Al₄Se₃S₂ [C2/m] by hybrid DFT (HSE06) (remark: doubtful: it includes the strain energy of another functional's geometry) → ΔE_f -0.79 eV/atom
Ta₄Mg₅ [I4/mmm] by DFT (PBEsol) → ΔE_f 0.19 eV/atom